First-principles data

Compound  Symmetry  Method  Result
NaInCl₂F₂  P2/c, monoclinic  r²SCAN  main component V_zz of the EFG tensor at Na 1.11 ×10²¹ V/m²; Na-site field-gradient asymmetry parameter 0.79; absolute value of the nuclear quadrupole coupling constant of sodium 2.80 MHz; highest nuclear quadrupole resonance frequency of sodium 1.54 MHz; main component V_zz of the EFG tensor at In 3.58 ×10²¹ V/m²; In-site field-gradient asymmetry parameter 0.93
C₂H₅ClCuO₄  P2₁/c, monoclinic  r2SCAN+rVV10  main component V_zz of the EFG tensor at Cu -12.9 ×10²¹ V/m²; Cu-site field-gradient asymmetry parameter 0.23; absolute value of the nuclear quadrupole coupling constant of copper 68.7 MHz; highest nuclear quadrupole resonance frequency of copper 34.6 MHz; main component V_zz of the EFG tensor at Cl 11.2 ×10²¹ V/m²; Cl-site field-gradient asymmetry parameter 0.63
Cr₂Pd₉In  P4/mmm, tetragonal  r²SCAN  main component V_zz of the EFG tensor at In 0.45 ×10²¹ V/m²; In-site field-gradient asymmetry parameter 0.00; absolute value of the nuclear quadrupole coupling constant of indium 8.33 MHz; highest nuclear quadrupole resonance frequency of indium 1.39 MHz
Ti₃NiIr₂In₂Al  Amm2, orthorhombic  r²SCAN  main component V_zz of the EFG tensor at Ni -0.60 ×10²¹ V/m²; Ni-site field-gradient asymmetry parameter 0.97; absolute value of the nuclear quadrupole coupling constant of nickel 2.36 MHz; highest nuclear quadrupole resonance frequency of nickel 1.35 MHz; main component V_zz of the EFG tensor at In 8.70 ×10²¹ V/m²; In-site field-gradient asymmetry parameter 0.27
Cs2In2Bi2O  C2/m  r2SCAN+rVV10  main component V_zz of the EFG tensor at O 10.7 ×10²¹ V/m²; O-site field-gradient asymmetry parameter 0.04; absolute value of the nuclear quadrupole coupling constant of oxygen 6.64 MHz; highest nuclear quadrupole resonance frequency of oxygen 1.99 MHz
Hf₆ZrIn  Amm2, orthorhombic  r²SCAN  main component V_zz of the EFG tensor at Zr 1.43 ×10²¹ V/m²; Zr-site field-gradient asymmetry parameter 0.09; absolute value of the nuclear quadrupole coupling constant of zirconium 6.09 MHz; highest nuclear quadrupole resonance frequency of zirconium 1.83 MHz; main component V_zz of the EFG tensor at In -2.25 ×10²¹ V/m²; In-site field-gradient asymmetry parameter 0.47
Zr2WCo3  R-3m  r²SCAN  main component V_zz of the EFG tensor at Co -1.64 ×10²¹ V/m²; Co-site field-gradient asymmetry parameter 0.40; absolute value of the nuclear quadrupole coupling constant of cobalt 16.6 MHz; highest nuclear quadrupole resonance frequency of cobalt 3.50 MHz
Nd₅Si₃C  P6₃/mcm, hexagonal  r²SCAN  main component V_zz of the EFG tensor at Si 4.01 ×10²¹ V/m²; Si-site field-gradient asymmetry parameter 0.14; main component V_zz of the EFG tensor at C -1.30 ×10²¹ V/m²; C-site field-gradient asymmetry parameter 0.00
LaY₂Zn₄Si₄  Immm, orthorhombic  r²SCAN  main component V_zz of the EFG tensor at La 1.76 ×10²¹ V/m²; La-site field-gradient asymmetry parameter 0.73; absolute value of the nuclear quadrupole coupling constant of lanthanum 8.79 MHz; highest nuclear quadrupole resonance frequency of lanthanum 1.78 MHz; main component V_zz of the EFG tensor at Y -2.29 ×10²¹ V/m²; Y-site field-gradient asymmetry parameter 0.32
GdIrGe  Pnma, orthorhombic  r²SCAN  main component V_zz of the EFG tensor at Gd -5.74 ×10²¹ V/m²; Gd-site field-gradient asymmetry parameter 0.96; absolute value of the nuclear quadrupole coupling constant of gadolinium 176 MHz; highest nuclear quadrupole resonance frequency of gadolinium 101 MHz; main component V_zz of the EFG tensor at Ge 4.20 ×10²¹ V/m²; Ge-site field-gradient asymmetry parameter 0.15
NaCaMoF6  P-31c  r2SCAN+U  main component V_zz of the EFG tensor at F 7.13 ×10²¹ V/m²; F-site field-gradient asymmetry parameter 0.43
SrMgZn  P4/nmm  r²SCAN  main component V_zz of the EFG tensor at Sr 1.97 ×10²¹ V/m²; Sr-site field-gradient asymmetry parameter 0.00; absolute value of the nuclear quadrupole coupling constant of strontium 14.5 MHz; highest nuclear quadrupole resonance frequency of strontium 2.42 MHz; main component V_zz of the EFG tensor at Mg -0.10 ×10²¹ V/m²; Mg-site field-gradient asymmetry parameter 0.00
NbWCo  Fddd  r²SCAN  main component V_zz of the EFG tensor at Co -1.81 ×10²¹ V/m²; Co-site field-gradient asymmetry parameter 0.36; absolute value of the nuclear quadrupole coupling constant of cobalt 18.4 MHz; highest nuclear quadrupole resonance frequency of cobalt 3.89 MHz
Ag₃F  Pmm2, orthorhombic  r²SCAN  main component V_zz of the EFG tensor at F 4.43 ×10²¹ V/m²; F-site field-gradient asymmetry parameter 0.92
YRh3Zn2  P6/mmm  r²SCAN  main component V_zz of the EFG tensor at Y 1.26 ×10²¹ V/m²; Y-site field-gradient asymmetry parameter 0.00; main component V_zz of the EFG tensor at Rh 7.73 ×10²¹ V/m²; Rh-site field-gradient asymmetry parameter 0.89; main component V_zz of the EFG tensor at Zn -7.16 ×10²¹ V/m²; Zn-site field-gradient asymmetry parameter 0.00
ilmenite-type CuVO₃  R3̄, rhombohedral  r²SCAN  main component V_zz of the EFG tensor at Cu 1.60 ×10²¹ V/m²; Cu-site field-gradient asymmetry parameter 0.00; absolute value of the nuclear quadrupole coupling constant of copper 8.52 MHz; highest nuclear quadrupole resonance frequency of copper 4.26 MHz; main component V_zz of the EFG tensor at V 3.78 ×10²¹ V/m²; V-site field-gradient asymmetry parameter 0.00
Y2Ir3CuSi4  P-4m2  r²SCAN  main component V_zz of the EFG tensor at Y 4.67 ×10²¹ V/m²; Y-site field-gradient asymmetry parameter 0.45; main component V_zz of the EFG tensor at Cu 3.32 ×10²¹ V/m²; Cu-site field-gradient asymmetry parameter 0.00; absolute value of the nuclear quadrupole coupling constant of copper 17.7 MHz; highest nuclear quadrupole resonance frequency of copper 8.83 MHz
Sc₃Ru₂Zn  P3̄m1, trigonal  r²SCAN  main component V_zz of the EFG tensor at Zn -0.10 ×10²¹ V/m²; Zn-site field-gradient asymmetry parameter 0.00; absolute value of the nuclear quadrupole coupling constant of zinc 0.306 MHz; highest nuclear quadrupole resonance frequency of zinc 0.092 MHz
AgReBr₆  R3̄, rhombohedral  r2SCAN+rVV10  main component V_zz of the EFG tensor at Ag -1.14 ×10²¹ V/m²; Ag-site field-gradient asymmetry parameter 0.00; main component V_zz of the EFG tensor at Re -0.80 ×10²¹ V/m²; Re-site field-gradient asymmetry parameter 0.00; absolute value of the nuclear quadrupole coupling constant of rhenium 37.6 MHz; highest nuclear quadrupole resonance frequency of rhenium 11.3 MHz
Sr₂CuInO₃S  P4/nmm, tetragonal  r²SCAN  main component V_zz of the EFG tensor at Cu 1.24 ×10²¹ V/m²; Cu-site field-gradient asymmetry parameter 0.00; absolute value of the nuclear quadrupole coupling constant of copper 6.57 MHz; highest nuclear quadrupole resonance frequency of copper 3.29 MHz; main component V_zz of the EFG tensor at In 9.03 ×10²¹ V/m²; In-site field-gradient asymmetry parameter 0.00
Li3Mg2PuO6  C2/m  r2SCAN+U  main component V_zz of the EFG tensor at Mg 0.38 ×10²¹ V/m²; Mg-site field-gradient asymmetry parameter 0.74; absolute value of the nuclear quadrupole coupling constant of magnesium 1.83 MHz; highest nuclear quadrupole resonance frequency of magnesium 0.505 MHz
KGeI₂Cl  P2₁/m, monoclinic  r2SCAN+rVV10  main component V_zz of the EFG tensor at K -0.60 ×10²¹ V/m²; K-site field-gradient asymmetry parameter 0.19; absolute value of the nuclear quadrupole coupling constant of potassium 0.882 MHz; highest nuclear quadrupole resonance frequency of potassium 0.444 MHz; main component V_zz of the EFG tensor at Ge -7.18 ×10²¹ V/m²; Ge-site field-gradient asymmetry parameter 0.04
AgScSnSe₃  Cmcm, orthorhombic  r²SCAN  main component V_zz of the EFG tensor at Ag -15.5 ×10²¹ V/m²; Ag-site field-gradient asymmetry parameter 0.08; main component V_zz of the EFG tensor at Sc 3.15 ×10²¹ V/m²; Sc-site field-gradient asymmetry parameter 0.01; absolute value of the nuclear quadrupole coupling constant of scandium 16.8 MHz; highest nuclear quadrupole resonance frequency of scandium 3.59 MHz
AgMg₂AlSe₄  I4̄2m, tetragonal  r2SCAN+rVV10  main component V_zz of the EFG tensor at Al -0.21 ×10²¹ V/m²; Al-site field-gradient asymmetry parameter 0.00; absolute value of the nuclear quadrupole coupling constant of aluminum 0.740 MHz; highest nuclear quadrupole resonance frequency of aluminum 0.222 MHz; main component V_zz of the EFG tensor at Se 9.95 ×10²¹ V/m²; Se-site field-gradient asymmetry parameter 0.08